Computed values

According to r²SCAN+rVV10, the (21-34) surface of Ba2SeS in R-3m (ending in Ba2SeS over Ba2SeS, from the bulk band edges) has a conduction band minimum below the vacuum level of 2.26 eV.
At the DFT-HSE06 level, Al_Si-Al_Si in zircon-type HfSiO4 (remark: shallow levels aren't counted) shows a lower limit of the stable charge-state range of -2 e.
At the r²SCAN with HSE06 band edges level, Ca3Al2P4 in C2/c shows a p-type pinning energy E_pin(p) − E_VBM of -0.20 eV and a depth of the n-type pinning level below EC of -0.15 eV.
At the DFT-r2SCAN level, H_i diffusion in hexagonal BN (q = +1) (remark: this method missed its lab check) shows a migration energy within the (0 0 1) plane of 0.80 eV.
At the DFT-r2SCAN level, the (0 1 1) face of La3SbN2 in Pmmn (Sb termination above 2 La, from the bulk band edges) shows a conduction band minimum below the vacuum level of 2.36 eV.
At the r²SCAN with HSE06 band edges level, the H_i defect in Cu6TaNbSe8 in F-43m (in the growth environment that most promotes this defect) shows a defect formation energy at the valence band maximum (q = +1) of 1.13 eV, a defect formation energy at the valence band maximum (q = 0) of 2.07 eV and a defect formation energy at the valence band maximum (q = -1) of 3.53 eV.
At the r²SCAN with HSE06 band edges level, the V_Ba defect in KBaYSi2O7 in P21/c (remark: further charges may be stable) shows a no. of unpaired e⁻ (charge +1) of 1, a no. of unpaired e⁻ (charge -1) of 1 and a no. of unpaired e⁻ (charge -2) of 0.00.
According to r²SCAN with HSE06 band edges, the Se_As defect in WZ AlAs (remark: further charges may be stable) has a (+/-) level relative to the valence band maximum of 2.27 eV and a (+/-) level's depth below the conduction band minimum of 0.12 eV.